Compound, Case, Method, Remark, Result
CH3C(CH3)CH3 adsorbed on Ru(0001), -, RPBE//rev-vdW-DF2, the same calculation in rev-vdW-DF2 missed its lab check, "formation energy (reference species: CH4(g), H2(g)) 3.77 eV"
O interstitial in low-density amorphous InGaZnO4 (5.53 g/cm³), "site of a peroxide dumbbell at defect charge 0, one O lying 2.09 Å from Zn and 2.12 Å from In, its partner 2.14 Å from Zn and 2.15 Å from In, Fermi level at E_C, half of one O2 molecule as reference", HSE06 (relaxed in HSE06), "a learned potential made the glass; not checked against measurements, and a related check on crystals missed; one site in one model", defect formation energy E^f[X^q] for q = 0 0.90 eV; defect formation energy E^f[X^q] for q = -2 -2.02 eV
CHC on O/Mo(110) at an O precoverage of 10.7 atoms/nm², slab cell with a surface area of 1.12 nm², optB88-vdW//rev-vdW-DF2, the same calculation in rev-vdW-DF2 missed its lab check on clean surfaces; the layer has a lower arrangement that the search missed, "formation energy (reference species: CH4(g), H2(g)) 2.23 eV; change in adsorption energy relative to the clean surface (positive = weaker binding) 1.13 eV"